{"compound": "Sr3Mg2Cu4", "space_group": "C2/m", "method": "r²SCAN", "11 component of the elastic stiffness tensor in Voigt notation [GPa]": 54.8, "12 component of the elastic stiffness tensor in Voigt notation [GPa]": 26.6, "13 component of the elastic stiffness tensor in Voigt notation [GPa]": 22.5, "22 component of the elastic stiffness tensor in Voigt notation [GPa]": 64.2, "23 component of the elastic stiffness tensor in Voigt notation [GPa]": 39.7, "33 component of the elastic stiffness tensor in Voigt notation [GPa]": 48.4}
{"compound": "Na2CoH5", "space_group": "P4/mmm", "method": "r2SCAN + spin-orbit coupling", "energy separation between the VBM and the split-off band [eV]": 0.11, "VB spin splitting [meV]": 0.00, "valence-band spin-splitting constant [eV Å]": 0.00, "conduction-band spin splitting Δ_c [meV]": 0.00, "CB spin-splitting coefficient α [eV Å]": 0.00}
{"compound": "Na2CrF4", "space_group": "P21/c", "method": "HSE", "max abs(m) in Cr atomic spheres [μ_B]": 3.11}
{"compound": "Sr2FeZrO6", "space_group": "Fm-3m", "method": "r2SCAN+U", "density of states at the Fermi level [per eV per atom]": 0.13}
{"compound": "LiMg2ScS4", "space_group": "P2/m", "method": "HSE", "calculated band gap [eV]": 2.40}
{"compound": "C8H12Br4CuN6", "space_group": "P21/c", "method": "r2SCAN+rVV10", "N–H nearest-neighbor distance [Å]": 1.02, "C–H nearest-neighbor distance [Å]": 1.08, "C–N nearest-neighbor distance [Å]": 1.32, "H–Br nearest-neighbor distance [Å]": 2.34, "Cu–Br nearest-neighbor distance [Å]": 2.43}
{"compound": "Rb2HgZr3O8", "space_group": "R3m", "method": "HSE", "calculated smallest direct gap [eV]": 3.94, "calculated SOC-corrected band gap [eV]": 3.84, "calculated lowest direct bandgap including spin-orbit interaction [eV]": 3.86}
{"compound": "BaGd2ZnO5", "space_group": "Pnma", "method": "HSE", "calculated band gap [eV]": 4.57}
{"compound": "Mg30CoNbO32", "space_group": "P4/mmm", "method": "r2SCAN+U shifted to the HSE06 gap", "calculated absorption threshold measured from the band-gap energy [eV]": 0.10, "absorption threshold for vertical transitions at α = 10 μm⁻¹ [eV]": 6.49, "direct absorption coefficient at 589 nm [per μm]": 0.00, "maximum theoretical PV efficiency for a 0.5-micrometer-thick absorber (direct absorption only) [%]": 4.6}
{"compound": "C18H13N5", "space_group": "P-1", "method": "HSE", "calculated band gap [eV]": 1.48}
{"compound": "RbBe2F5", "space_group": "C2", "method": "r²SCAN", "B/G": 1.36, "longitudinal sound velocity [km/s]": 3.72, "sound velocity v_T (shear mode) [km/s]": 2.27, "mean sound velocity v_m [km/s]": 2.50, "Debye characteristic temperature [K]": 309, "minimum lattice thermal conductivity [W/m-K]": 0.79}
{"compound": "Sr2CeThAs4", "space_group": "P2/m", "method": "r2SCAN+rVV10", "formation energy per atom [eV per atom]": -1.56}
{"compound": "CaZnGa2Al", "space_group": "I-4m2", "method": "r²SCAN", "(ρλ)_max (worst transport axis) [×10⁻¹⁶ Ω m²]": 39.8}
{"compound": "Sc2Pd", "space_group": "Fd-3m", "method": "r²SCAN", "number of electrons outside the atoms per formula unit": 0.33}
{"compound": "MgPdZn2", "space_group": "Pmmn", "method": "r²SCAN", "magnitude of e²qQ/h at the Pd site [MHz]": 47.3, "highest-frequency Pd NQR line [MHz]": 13.1, "electric field gradient V_zz at Zn [×10²¹ V/m²]": -1.81, "asymmetry parameter η of the Zn EFG tensor": 0.98, "magnitude of e²qQ/h at the Zn site [MHz]": 5.33, "highest-frequency Zn NQR line [MHz]": 1.41}
{"compound": "Ba3ScSb3", "space_group": "P21/c", "method": "r2SCAN+rVV10", "electric field gradient V_zz at Sc [×10²¹ V/m²]": 2.32, "asymmetry parameter η of the Sc EFG tensor": 0.19, "magnitude of e²qQ/h at the Sc site [MHz]": 12.3, "highest-frequency Sc NQR line [MHz]": 2.63}